formula & system & theory & remark & result \\
\hline
clean ruthenium (0001) surface & reaction HfCl4 → HfCl3* + Cl* at a full inhibitor layer of acetic acid (bound by AcOH → C2H3O2* + ½ H2; 7.6 per nm²), less one molecule per cell,, 1.57 nm² surface unit cell & rev-vdW-DF2//r2SCAN+rVV10 & not checked against measurements; the inhibitors move aside, over an unknown barrier & transition-state energy (relative to the separated reactants) -0.01 eV; activation barrier (from the adsorbed state) 0.81 eV; shift of the transition-state energy by the inhibitor (inhibited less uninhibited surface, each at its best site) 2.31 eV; reaction energy (from the separated reactants to the adsorbed products) -1.34 eV \\
gas-phase DEA pathway from Si₂H₅(NiPr₂) to the fragment anion Si₂H₅⁻ and its neutral counterpart NiPr₂ & parent molecule: (diisopropylamino)disilane & ωB97M-V//ωB97X-D3(BJ) & not checked against measurements & thermochemical threshold energy at 0 K 1.79 eV \\
amorphous Ga-Zn oxide (Ga:Zn = 1:1) & Zn atom (neighbours O at 1.92, 1.96 and 1.97 Å; H at 1.68 and 1.78 Å; nearest metal Ga at 3.10 Å; 1.68 Å from the defect) at an O vacancy holding two H (charge +1; as two H on metals; the missing O was bonded to 2 Ga and 1 Zn; nearest metals Ga at 2.0 Å, Zn at 2.0 Å, Ga at 2.4 Å, Zn at 3.1 Å and Ga at 3.2 Å) & HSE06 on r2SCAN geometries & a learned potential made the glass; the structure isn't a minimum in HSE06; this form is never the stable one in HSE06 & net s spin on the atom (in its PAW sphere) -0.008 electrons; net p spin on the atom (in its PAW sphere) 0.003 electrons; net d spin on the atom (in its PAW sphere) 0.046 electrons \\
a-InGaZnO₄ at a low density of 5.24 g/cm³ & O atom (bonded to 2 In and 1 Ga at 1.83 to 2.13 Å), non-defective cell, melt-quench realization 4 & r²SCAN & such values missed their lab check; a learned potential made the glass & quadrupole coupling C_Q of ¹⁷O 5.14 MHz; field-gradient asymmetry η 0.61 \\